{"compound": "Si(100)-(2×1) surface with every surface dimer terminated by one H per atom", "system": "etch step (*Si)SiF3 + HF(g) → *SiH + SiF4(g) (HF breaking the last Si-Si back bond; once the site has reacted with 2 HF), simulation cell with a 1.18 nm² cross-section parallel to the surface", "method": "RPBE//r²SCAN+rVV10", "remark": "not checked against measurements", "adsorption energy before reaction (negative if bound) [eV]": 0.07, "reaction energy (from the separated reactants to the separated products) [eV]": -1.81, "reaction energy (from the separated reactants to the adsorbed products, before desorption) [eV]": -1.59, "desorption energy of the gaseous product [eV]": -0.22}